Computed values

* tetragonal Mn2FeCoC4 in I-4, uniaxial strain ∥ [001]: -3.6%: PBEsol ⟨ε⊥⟩ 1.453 %
* tetragonal ZrPt2Mg in P42/mmc: PBEsol bulk elastic modulus 141 GPa
* trigonal Sr3RuFe2O9 in P-3m1, under biaxial strain of -0.5% in the (11-20) plane: r2SCAN a-axis length 5.482 Å, lattice constant c 6.718 Å, mass density 5.861 g/cm³, average distance from each atom to its closest neighbor 2.095 Å, d_min(Sr–first shell) 2.734 Å, longest center-to-vertex distance in the Sr coordination polyhedron 2.757 Å
* rhombohedral V3Mo3Sb2 in R32: MGGAC calculated band gap 0.00 eV
* orthorhombic Nb5As in Cmmm: r2SCAN DOS near EF (about ±0.2 eV) 0.723 states/eV per atom
* Hf3PbC2 in P63/mmc: PET-MAD-S 1.6 (machine-learned potential) lowest zone-centre optic mode frequency (negative when imaginary) 37.51 cm-1
* cubic YGaO3 in Pm-3m: MACE-MPA-0 (machine-learned potential) Voigt–Reuss–Hill shear modulus 93.25 GPa, E_VRH 240.2 GPa, C11 318.2 GPa, C12 124.1 GPa, C44 90.79 GPa, Hill-averaged Poisson ratio 0.288
* monoclinic VSn2TaTe7Se in Pm, at p = 4 GPa: vdW-DF2 volume 30.5 Å^3/atom